First-principles data

According to GGA-PBEsol, AuSn2Sb [R-3m] has a formation energy of -0.10 eV per atom.
According to HSE, TaSi3Ge4 [Pm, #6] has a formation energy of 0.41 eV per atom.
According to GGA-PBEsol, In2Ga3P3O3 [Pmm2, #25] has a formation energy of -0.81 eV per atom.
According to r²SCAN, Mg2HgSTe2 [Imm2, #44] has a formation energy of -0.84 eV per atom.
At the HSE level, BeZn4S3Se2 [R3m, #160] (remark: doubtful: it includes the strain energy of another functional's geometry) shows a formation energy of -0.91 eV per atom.
According to HSE, Mo4RhPt3 [Amm2, #38] has a formation energy of -0.35 eV per atom.
At the TPSS level, Ag2AuTlTiSe4 [P-42m, #111] shows a formation energy of -0.42 eV per atom.
According to rev-vdW-DF2, Ti3S [R-3c, #167] has a formation energy of -0.67 eV per atom.
According to DFT-LDA, NaLiZrSe3 [C2/m] (remark: doubtful: it includes the strain energy of another functional's geometry) has a formation energy of -1.32 eV per atom.
According to r2SCAN-L, LaHgHfAs3 [P2_1/m, #11] (remark: doubtful: it includes the strain energy of another functional's geometry) has a formation energy of -0.86 eV per atom.
At the r2SCAN+rVV10 level, Ti3TaSe6Te2 [P2/m, #10] shows a formation energy of -1.09 eV per atom.
According to r²SCAN, AgHfSb [P4/nmm, #129] has a formation energy of -0.22 eV per atom.
At the TPSS level, Be2ZnSSe2 [Cmc2_1, #36] (remark: doubtful: it includes the strain energy of another functional's geometry) shows a formation energy of -0.84 eV per atom.
According to rVV10, HfSnSe2Te2 [P3m1, #156] has a formation energy of -0.57 eV per atom.
At the r2SCAN+SOC level, BaTi2N3 [Immm, #71] shows a formation energy of -1.57 eV per atom.
According to GGA-PBEsol, Cu4Zn2Sn2SeS7 [Pm] has a formation energy of -0.47 eV per atom.